vacancy-ordered double perovskite rubidium hexabromotellurate(IV) (Fm-3m, no. 225) was studied in DFT-PBE, where its ΔH_f equals -1.06 eV per atom.